Task: estimate the r2SCAN on HSE06 geometries result for the (N_O–N_O) defect complex in rutile SnO₂ (charge +2, spin 1, about C1 symmetry, nucleus: N with 1 N at 1.28 Å and 2 Sn at 2.12 to 2.34 Å, part of the defect and with the most spin).
Answer: net spin on the atom (in its Voronoi cell) 0.866 electrons

Task: estimate the r2SCAN on HSE06 geometries result for the (Ca_Al–C_N) defect complex in wurtzite AlN (charge +1, spin 1/2, about Cs symmetry, nucleus: Al with 4 N at 1.85 to 1.91 Å, 1.91 Å from the atom with the most spin, mean of 2 alike) (remark: this charge is never the stable one; the sign means little, as η is near 1).
Answer: quadrupole coupling eQVzz/h of ²⁷Al 5.60 MHz

Q: What does RPBE give for Mg_Co at the Si-terminated CoSi₂(111)/N-terminated WC-type TaN(0001) coincidence interface (1 solute per 0.86 nm², 7:12 surface unit cell match, twist angle 10.9°, TaN strain -2.2% and -2.2%) (remark: the same calculation in r2SCAN missed its lab check; an idealized interface, with no sites tried inside the TaN; may depend strongly on the coverage; a lower structure may exist; the clean interface may be only metastable; the conductor would break within itself first; the fracture surfaces are metastable)?
A: The Rice-Wang change in the work of separation per solute atom (negative if embrittling) (solute on the TaN fracture surface) is -0.56 eV.

Task: estimate the r2SCAN+rVV10 result for the etch step CF3I(g) → CF3 (on 1 O and 1 Ti) + I (on 1 Ti) (CF3I breaking its C-I bond) on bare anatase TiO2(101) (1.16 nm² cell).
Answer: zero-point correction to the activation barrier (from the adsorbed state) -0.04 eV, zero-point correction to the transition-state energy (relative to the separated reactants) -0.02 eV, zero-point correction to the adsorption energy before reaction 0.02 eV and zero-point correction to the reaction energy (from the separated reactants to the product) 0.04 eV

Q: What does HISS give for the (V_O–Mg_Hf) defect complex in ZrHfO₄ (Pc) (O position, neighbour shell 2 Hf + 1 Zr averaging 2.11 Å, spin moment 1 μB at q = -1, 0 μB at q = -2, metastable at q = -2) (remark: such values missed their lab check)?
A: The vertical emission energy if radiative (electron capture at charge -1) is 0.08 eV and the vertical photoionization energy (electron release from charge -2) is 2.05 eV.

Q: What does r2SCAN ΔSCF on r2SCAN+rVV10 geometries give for an F atom (bonded to S; one of 5 alike) of intact adsorbed SF6 on bare monoclinic HfO2(001) (coverage 0.95 per nm²) (remark: not checked against measurements; the surface is metastable, as it has a lower form)?
A: The initial-state part of the F 1s shift (relative to F bonded to S in gaseous SF6) is 1.04 eV.

Q: What does rev-vdW-DF2 give for an ordered monolayer of the thiol C11H25NS (R-SH → RS* + ½ H2, R = 11-aminoundecyl) on clean Pt(111) single-crystal surface (4.28 molecules/nm², 2 per cell) (remark: not checked against measurements)?
A: The reaction energy per molecule (from the uncoated surface and the gas, negative if favourable) is -2.49 eV, the reaction energy per area (from the uncoated surface and the gas, negative if favourable) is -10.7 eV/nm² and the work function of the uncoated surface is 5.99 eV.

Task: estimate the HSE06 result for Fe on Ga's site next to Mg on Ga's site in wurtzite GaN (P63mc) (charge 0, spin 2, about Cs symmetry, nucleus: Ga with 4 N at 1.94 to 1.96 Å, 3.21 Å from the atom with the most spin, mean of 2 alike).
Answer: quadrupole coupling eQVzz/h of ⁶⁹Ga 7.91 MHz, field-gradient asymmetry η 0.36, net spin on the atom (in its Voronoi cell) 0.011 electrons, net s spin on the atom (in its PAW sphere) 0.002 electrons, net p spin on the atom (in its PAW sphere) 0.007 electrons and net d spin on the atom (in its PAW sphere) 0.003 electrons

Q: What does HSE06 ΔSCF on r2SCAN geometries give for the (S_P–Cd_Ga) defect complex in zinc-blende GaP (F4̄3m) (charge 0, atom: S with 3 Ga at 2.39 Å and 1 Cd at 2.61 Å, part of the defect) (remark: such values missed their lab check, which had only other elements; one k-point can split like atoms by about 0.3 eV)?
A: The core-level S 2p binding-energy shift (relative to S on P's site at charge +1) is -0.55 eV.

Task: estimate the DD-PBE0 on HSE06 geometries result for the (Mg_Si–Ga_Si) defect complex in alpha-quartz SiO₂ (spin-1/2 center with charge 0 and roughly C1 symmetry).
Answer: net spin on all the Ga atoms 0.00 electrons, net spin on all the Mg atoms 0.00 electrons, net spin on all the O atoms 1.00 electrons and net spin on all the Si atoms 0.00 electrons

Q: What does RPBE//r2SCAN+rVV10 give for the reaction Al(PMe3)2* + 3 F* → Al vacancy + AlF3(PMe3)2(g) at a top Al atom (originally bonded to 6 F) on α-AlF3(01-12) at its sixfold site (1.92 nm² cell) (remark: not checked against measurements; a state may be metastable)?
A: The desorption energy of the etch product is 1.18 eV.

Q: What does HSE06 on r2SCAN geometries give for Sn-substituted InSb (F-43m, 6.25% Sn occupancy on the In site, 9.0×10²⁰ cm⁻³) (ordered neutral dopants, r2SCAN+rVV10 lattice parameters of the pristine host, spin-orbit coupling neglected) (remark: not checked against measurements)?
A: The spectral weight kept by the unfolded band (at the Fermi surface) is 67 %, the share of the band on Sn (at the Fermi surface) is 12 % and the share of the band on the replaced atom before doping (at the Fermi surface) is 3.2 %.